Calculated properties

Task: estimate the HSE06 on r2SCAN geometries result for an O atom (bonded to 3 Ga; 3.66 Å from the defect) at an O vacancy (charge 0; the missing O was bonded to 3 Ga; nearest metals Ga at 2.1 Å, Ga at 2.1 Å, Ga at 2.3 Å, Ga at 3.0 Å and Ga at 3.2 Å) in amorphous Ga2O3 (a-Ga2O3) (remark: such values missed their lab check; a learned potential made the glass).
Answer: ¹⁷O NMR quadrupolar coupling parameter C_Q 5.81 MHz

Task: estimate the optB86b-vdW on r2SCAN geometries result for antimony diffusion via vacancies in Al [Fm-3m, #225] (Al-site substitutional–vacancy pair, vacancy also on the Al site) (remark: not checked against measurements).
Answer: barrier to long-range 3D migration 0.58 eV, E_saddle,max (solute hops) − E_min (solute–vacancy pair) 0.30 eV and impurity–vacancy binding energy (positive if attractive) 0.33 eV

Task: estimate the ωB97X-D3(BJ) result for gaseous GaCl2(iPr-amd)⁺ (doublet, cation of: dichloro(N,N'-diisopropylacetamidinato)gallium).
Answer: Hirshfeld partial charge on gallium 0.50 e, Hirshfeld charge q(Cl) per atom -0.16 e, Hirshfeld charge on the N,N'-diisopropylacetamidinato ligand 0.83 e, Hirshfeld ρs(Ga) 0.02, integrated spin density on each Cl atom (Hirshfeld partitioning) 0.00 and Hirshfeld spin population on the N,N'-diisopropylacetamidinato ligand 0.98

Task: estimate the LC-ωPBE-D3(BJ)/SMD//B3LYP-D4 result for the hydrolysis of the Si-Si bond in SiH(SiH3)2-SiH3 (a cluster model of silicon) in aqueous solution (competing associative path, not the lowest found, 4 extra explicit waters, pure water) (remark: this method missed its lab check).
Answer: effective activation Gibbs energy at 25 °C (maximum rise above the lowest preceding minimum, reactants included) 163.0 kJ mol⁻¹

Task: estimate the HSE06 ΔSCF result for an Al atom (bonded to 3 O at 1.81 to 1.96 Å and 1 Al at 2.66 Å; 1.3 Å from the defect's centre; 4.6 Å into the amorphous Al2O3 from the interface) at an O vacancy (charge 0; 3.8 Å into the amorphous Al2O3 from the interface) in a stack of Al2O3/Si(001) interface (remark: atoms' shifts narrowly missed their lab check; one small model of the interface; includes a wider rearrangement of the stack; the frozen core made Al's shifts 12% off in test molecules).
Answer: EB − ⟨EB⟩ for Al 2p (average taken inside the amorphous Al2O3 without the defect) -0.71 eV

Q: What does PBEsol (partly with r2SCAN force constants) + T-matrix and Boltzmann transport give for platinum substituting for gallium in GaInO4Zn [R3m, #160] (modeled as ordered, uncharged defects at 1E20/cm³, 1 unpaired e⁻ each) (remark: the same calculation in r2SCAN missed its lab check; leaves out scattering by the defect's spin or reorientation; the real, disordered material conducts heat much less well)?
A: The mean phonon-defect scattering rate at 0.5 THz (mass perturbation only) is 0.022 ns⁻¹, the mean phonon-defect scattering rate at 1 THz (mass perturbation only) is 0.40 ns⁻¹, the mean phonon-defect scattering rate at 1.5 THz (mass perturbation only) is 2.8 ns⁻¹, the mean phonon-defect scattering rate at 2 THz (mass perturbation only) is 11 ns⁻¹, the mean phonon-defect scattering rate at 3 THz (mass perturbation only) is 29 ns⁻¹ and the mean phonon-defect scattering rate at 4 THz (mass perturbation only) is 36 ns⁻¹.

Task: estimate the optB88-vdW//rev-vdW-DF2 result for Ni(CH3NC(CH3)NCH2)(Me-amd) adsorbed on Al-terminated NiAl(100) (Me-amd: N,N'-dimethylacetamidinate) (remark: the same calculation in rev-vdW-DF2 missed its lab check; some starts fell apart, so it may be short-lived).
Answer: formation energy taking Ni(s), CH4(g), NH3(g) and H2(g) as the reference states 3.62 eV

Task: estimate the rev-vdW-DF2 result for OCHCHCO* on Rh(100) (remark: this method missed its lab check).
Answer: Ead (negative = bound) -2.95 eV and ΔEf (vs. H2O(g), CH4(g), H2(g)) 3.04 eV

Q: What does PBE0-D3(BJ) on r2SCAN+rVV10 geometries give for the reaction Si-O + H2 → Si-H + H-O of one molecule with one Si-O bond in B-doped silica glass with B/Si = 4/15 (simulated as Si30B8O72) (lowest-lying among such bonds considered) (remark: the same calculation in r2SCAN+rVV10 missed its lab check on reaction energies; the glass is a bond-switching model)?
A: The ΔEr with respect to the isolated gas molecule and the empty glass host (exothermic if < 0) is 0.40 eV.

Q: What does PBEsol on HSE06 geometries give for lanthanum substituting for hafnium neighboring lanthanum substituting for hafnium in HfO2 [Pca21, #29] (charge -1, spin 1/2, about C1 symmetry, nucleus: Hf with 7 O at 2.10 to 2.15 Å, 2.13 Å from the atom with the most spin) (remark: this charge is never the stable one; the defect's images may have set the spin's place; the electron may be partly the host's own; the isotropic part lacks core polarization)?
A: The isotropic hyperfine coupling constant of ¹⁷⁷Hf is -13.0 MHz and the ¹⁷⁷Hf anisotropic hyperfine parameter b (A∥ = a + 2b) is -0.36 MHz.

Q: What does transition-state theory on ωB97M-V//PBE0-D3(BJ) give for the gas-phase reaction Zr(OtBu)4 + NH3 → Zr(NH2)(OtBu)3 + tBuOH (remark: not checked against measurements; the saddle lies below the separated products; the barrier from the reactants' complex may be much higher)?
A: The log10 of the pseudo-first-order rate constant in s⁻¹ at 100 Pa of co-reactant and 200 °C is -4.0 and the log10 of the pseudo-first-order rate constant in s⁻¹ at 100 Pa of co-reactant and 400 °C is -2.8.

Task: estimate the r2SCAN ΔSCF on r2SCAN+rVV10 geometries result for a surface O atom (bonded to H and Zn; accepting an H bond from O; 0.7 Å above the adsorbate-free surface's top heavy atom) beside reacted H2O2 (split into HO2 (on Zn) and H (on O)) on hydroxylated w-ZnO(0001) with a bridging OH coverage of 5.6 nm⁻² (0.92 nm⁻² coverage) (remark: the slab has an unscreened polarization field; the slab's own field lowers the top's lines by roughly 0.2 eV against the substrate's; other products may be lower).
Answer: binding energy Eb of the oxygen 1s level with respect to the vacuum level of the surface without adsorbates (calibrated to one measured line) 534.23 eV, O 1s chemical shift referenced to the substrate's own O 1s line 0.96 eV and initial-state term of ΔEB(O 1s) relative to the substrate line -0.47 eV

Q: What does r2SCAN with HSE06 band edges give for bromine substituting for phosphorus in Al3InP4 [P-43m, #215] (ordered alloy, chemical potentials referenced to the elemental phases) (remark: not checked against measurements)?
A: The defect formation energy E^f for a mid-gap Fermi level is 1.18 eV and the equilibrium charge state for a mid-gap Fermi level is 2 e.

Task: estimate the harmonic transition-state theory on RPBE//rev-vdW-DF2 result for the elementary step SiH2I2* → SiHI2* + H* on NiSi(111) (Ni/Si termination) precovered with 1.9 ethylcyclopentadienyl (EtCp) per nm² (slab cell with a surface area of 1.54 nm²) (remark: the saddle has no imaginary mode on a rigid slab; the reactant is unbound in this method, so this means little).
Answer: log10 k_fwd (s⁻¹) at 200 °C 12.7, log10 k_fwd (s⁻¹) at 300 °C 12.6 and log10 k_fwd (s⁻¹) at 400 °C 12.5

Task: estimate the HSE06 on r2SCAN geometries result for a Ga atom (bonded to 4 O at 1.82 to 1.89 Å) in non-crystalline In–Ga–Zn oxide with [In]:[Ga]:[Zn] = 1:4:1 (defect-free, melt-quenched sample 8) (remark: such values missed their lab check; a learned potential made the glass).
Answer: ⁷¹Ga quadrupole coupling constant (C_Q) 21.1 MHz

Task: estimate the r2SCAN+rVV10 result for initially clean m-WO3(001) with substitutional S_O at an areal density of 3.7 nm⁻² (1.08 nm² slab cell).
Answer: change in vacuum level on surface modification, aligned to the potential in the slab interior -0.77 eV

Q: What does PBEsol give for germanium atoms randomly occupying tungsten lattice sites in W [Im-3m, #229] (3.0 for every 100 atomic sites of the perfect crystal)?
A: The density is 19.3 g/cm^3 and the relative volume difference from the pristine crystal with the same number of sites (uncertain by 0.5 percentage points or more) is -0.2 %.

Task: estimate the harmonic transition-state theory on r2SCAN+rVV10//rev-vdW-DF2 result for the reaction CCHCC(O)CH2CH2CC* → CH2C(O)CCHC* + CH2CC* on Ir(100) (remark: the same calculation in rev-vdW-DF2 missed its lab check on barriers).
Answer: log10 k_fwd (s⁻¹) at 200 °C -1.1, log10 k_fwd (s⁻¹) at 300 °C 1.6, log10 k_fwd (s⁻¹) at 400 °C 3.5 and log10 of the reverse reaction rate per site in s⁻¹ at unit coverages and 300 °C -1.7

Task: estimate the ωB97M-V//ωB97X-D3(BJ) result for the gas-phase dissociation ScCl3(NMe3)⁻ → ScCl2(NMe3) + Cl⁻ (remark: not checked against measurements).
Answer: ΔE_diss(0 K) 2.31 eV

Q: What does r2SCAN+rVV10 give for Li/Ti co-substituted AlN in the layered hexagonal phase, kept flat, with cation-site fractions of 8.33% and 16.7%, respectively (fully relaxed, single Al36Ti8Li4N48 SQS) (remark: not checked against measurements)?
A: The ΔE vs. wurtzite (B4) is 73.8 meV per formula unit.

Q: What does rev-vdW-DF2//r2SCAN+rVV10 give for the reaction Zn* + F* + CH3OH(g) → Zn(OCH3)* + HF(g) at the added Zn atom (originally bonded to 5 F) on ZnF2(110) with a single ZnF2 unit added (1.65 nm² slab cell) (remark: not checked against measurements)?
A: The reaction energy of the ligand uptake step is 0.03 eV.

Task: estimate the RPBE on rescaled rev-vdW-DF2 geometries result for substitutional S replacing one Ti atom at a depth of 2.2 Å beneath the TiN(100) surface (sulfur relaxes away from the ideal site) (remark: the same calculation in rev-vdW-DF2 missed its lab check on pure metals; run without spin, though it may be magnetic; metastable, as the impurity lies over 1 eV lower away from the site).
Answer: E_f(S_Ti) referenced to H2S(g) − H2(g) and solid Ti 7.77 eV and E_seg (vs. equivalent site 4.2 Å deep, negative when this site is preferred) 0.08 eV

Task: estimate the rev-vdW-DF2//r2SCAN+rVV10 result for the reaction Cu(CO)2* + Cl* → Cu vacancy + CuCl(CO)2(g) at a top Cu atom (originally bonded to 3 Cl) on CuCl(110) (1.60 nm² slab cell) (remark: not checked against measurements; a state may be metastable; the whole slab distorted, so it may not be the real surface).
Answer: ΔE_des of the etch product 1.45 eV

Task: estimate the r2SCAN with a full core hole result for an O atom (neighbours Ga at 2.04 Å (which has 5 O), In at 2.14 Å (5 O), In at 2.26 Å (6 O), In at 2.26 Å (5 O); 2.24 Å from the defect) at an O vacancy (charge +2; the missing O was bonded to 3 In and 1 Ga; nearest metals In at 2.3 Å, In at 2.3 Å, Ga at 2.5 Å, In at 2.9 Å and Ga at 3.6 Å) in a-InGaO (In:Ga = 1:2) (broadened by 1 eV, energy scale aligned to the experimental peak of ZnO) (remark: not checked against measurements; a learned potential made the glass; includes a lasting rearrangement of the glass).
Answer: maximum cross-section σ_max of the 1st of 3 O K-edge absorption peaks 1.54 Mb, X-ray absorption cross-section σ at the 2nd of 3 O K-edge peaks 0.62 Mb and maximum cross-section of the 3rd of 3 peaks in the O K-edge absorption spectrum 0.39 Mb

Task: estimate the r2SCAN on r2SCAN+rVV10 geometries result for a freestanding Hf0.5Zr0.5O2 membrane with (101) faces and 6 cation layers, derived from the tetragonal P42/nmc polymorph (indexed on a 3.6 × 3.6 × 5.2 Å cell, Hf and Zr in alternate planes, bare, 2 Nd for Hf and 1 O vacancy per 45 Å² cell, dopants in the outermost cation layer) (remark: the same calculation in r2SCAN+rVV10 missed its lab check; the doped film is only metastable; includes the doped film's leaving its phase with the dopants in the middle).
Answer: E_seg relative to the middle of the film (negative means favorable) -0.503 eV per Nd

Task: estimate the r2SCAN result for an O atom (bonded to 2 Ga and 1 Zn at 1.80 to 1.98 Å) in non-crystalline In–Ga–Zn oxide with [In]:[Ga]:[Zn] = 1:3:2 (defect-free, melt-quenched sample 6) (remark: such values missed their lab check; a learned potential made the glass).
Answer: ¹⁷O NMR quadrupolar coupling parameter C_Q 3.91 MHz and quadrupole asymmetry parameter η 0.72

Q: What does HSE06 on r2SCAN geometries give for an In atom (bonded to 5 O; to 6 O without the defect; 2.46 Å from the defect) at an O vacancy holding one H (charge +1; as H on metal; the missing O was bonded to 3 In and 1 Zn; nearest metals In at 2.1 Å, In at 2.2 Å, In at 2.5 Å, Zn at 2.7 Å and In at 3.6 Å) in a-InZnO (In:Zn = 2:1) (remark: such values missed their lab check, which had only other elements; a learned potential made the glass; includes a lasting rearrangement of the glass; the sign means little, as η is near 1)?
A: The ¹¹⁵In nuclear quadrupole coupling constant (C_Q) is -211 MHz.

Q: What does binary-encounter-Bethe (BEB) theory on G0W0 levels//ωB97X-D3(BJ) give for gaseous InH2Br (name: bromodihydridoindium) (remark: not checked against measurements)?
A: The k_ion (Maxwellian electrons, kBT = 2 eV) is 3.5e-16 m³/s, the k_ion (Maxwellian electrons, kBT = 3 eV) is 2.8e-15 m³/s, the k_ion (Maxwellian electrons, kBT = 5 eV) is 1.7e-14 m³/s and the k_ion (Maxwellian electrons, kBT = 10 eV) is 7.7e-14 m³/s.

Q: What does RPBE on r2SCAN geometries give for platinum diffusion via vacancies in NNb2 [P-31m, #162] (Nb-site substitutional–vacancy pair, vacancy also on the Nb site) (remark: the same calculation in r2SCAN missed its lab check)?
A: The Ea for diffusion at constant cv is 2.68 eV.

Task: estimate the r2SCAN ΔSCF on r2SCAN+rVV10 geometries result for a C atom (in C6H16N2Zr; bonded to 3 H and N; one of 2 alike) of the adsorbed product of the step O-H* + O-Zr(NEtMe)3* → (O)2Zr(NEtMe)2* + HNEtMe (earlier: Zr(NEtMe)4 binds at O-H and loses NEtMe as HNEtMe) on a-SiO2 (4.1 OH/nm²) (0.69 nm⁻² coverage) (remark: not checked against measurements; one small patch, and a learned potential made the glass; the surface is metastable, as it has a lower form; the product may have lower forms).
Answer: core-electron binding-energy shift, C 1s, relative to C bonded to 3 H and N in Zr(NEtMe)4 gas, averaged over 4 such sites 0.03 eV, initial-state part of the C 1s shift (relative to C bonded to 3 H and N in gaseous Zr(NEtMe)4, a mean over 4 such atoms) 0.55 eV and final-state (screening) part of the C 1s shift (relative to C bonded to 3 H and N in gaseous Zr(NEtMe)4, a mean over 4 such atoms) -0.52 eV

Q: What does r2SCAN give for an O atom (bonded to 1 In and 3 Zn; 2.59 Å from the defect) at interstitial H (charge -1; as a hydroxyl; nearest metals Zn at 2.4 Å, In at 2.4 Å, Zn at 2.4 Å, In at 2.5 Å and Zn at 2.9 Å) in non-crystalline In–Ga–Zn oxide with [In]:[Ga]:[Zn] = 5:1:6 (remark: such values missed their lab check; a learned potential made the glass; the structure isn't a minimum in HSE06; it may ionize in a larger cell; metals trap two of the electrons, and in HSE06 such forms are almost never as stable as charge +1)?
A: The ¹⁷O NMR quadrupolar coupling parameter C_Q is -1.70 MHz and the quadrupole asymmetry parameter η is 0.85.

Task: estimate the rev-vdW-DF2 result for Al(CH3CH(CH2)CH3)2(hfac) adsorbed on Al/Cu-terminated η2-CuAl(001) (axes b < c < a) (hfac: hexafluoroacetylacetonate).
Answer: ΔZPVE on adsorption -0.04 eV, net QTAIM charge on the adsorbate -1.87 e, work function change upon adsorption at one adsorbate per 1.48 nm² 0.22 eV and maximum harmonic vibrational wavenumber of the adsorbate 3092 1/cm